First-principles data

## initially adsorbate-free Al(110) slab with Cl added at an areal density of 8.9 nm⁻², recoil ejection of AlCl2 from the surface, single trajectory, 3.123 eV kick to the whole AlCl₂ group along the outward normal (2 Al-Cl surface bonds, Al 1.66 Å below the topmost atom), 0.90 nm² cell at 0 K, fragment taken as the kicked atoms with the ligands they carried, less any lost on the way
r²SCAN molecular dynamics results
remark: may be off, as the trajectory didn't conserve energy well
kinetic energy of the departing fragment along the normal (at 251.86 fs): 0.56 eV
kinetic energy of the departing fragment along the normal (at 318.06 fs): 0.09 eV
kinetic energy of the departing fragment along the normal (at 582.97 fs): 0.02 eV

## NH₂/NH-terminated a-Si₃N₄, reconstructed, then dosed with HCl at 0.9 nm⁻², recoil ejection of SiCl from the surface, single trajectory, 31.97 eV kick to the whole SiCl group along the outward normal (3 Si-N surface bonds, Si 2.31 Å below the topmost atom), 1.16 nm² cell at 0 K, fragment taken as the kicked atoms with the ligands they carried, less any lost on the way
r²SCAN molecular dynamics results
remark: a learned potential made the glass
kinetic energy of the departing fragment along the normal (at 44.96 fs): 13.78 eV
kinetic energy of the departing fragment along the normal (at 52.57 fs): 12.88 eV